{"formula": "wurtzite AlN", "sg": "P63mc", "case": "Zr on Al's site next to a vacancy of Al, charge -1, spin 1/2, about C1 symmetry, nucleus: Al with 4 N at 1.87 to 1.90 Å, 1.87 Å from the atom with the most spin", "xc": "DD-PBE0 on HSE06 geometries", "remark": "the sign means little, as η is near 1", "quadrupole coupling eQVzz/h of ²⁷Al [MHz]": 3.88}